DFT results

r2SCAN predicts that tetragonal MnSnO4 [I41md] has a shear modulus G of 102 GPa and a tensile modulus of 264 GPa.
r2SCAN+U, with HSE06's ε∞ gives maricite-type AgMnVO4 a low-frequency dielectric constant of 15.
r2SCAN predicts that tetragonal SrPd2Zn2 [I4/mmm] has a bulk modulus K of 79 GPa.
r2SCAN gives the (110) surface of monoclinic Sr2RuTaO6 [P21/c] a surface formation energy of 1.4 J/m².